Simulation summary

tetragonal BiFeO4 (space group I4_1md, no. 109) by r²SCAN+U => mass per unit volume 7.49 g cm⁻³, energy above the lowest-energy combination of other phases 43 meV atom⁻¹
orthorhombic ScOBr (space group Pmmn, no. 59) by r²SCAN+D4 => mass per unit volume 3.83 g cm⁻³, energy above the lowest-energy combination of other phases -32 meV atom⁻¹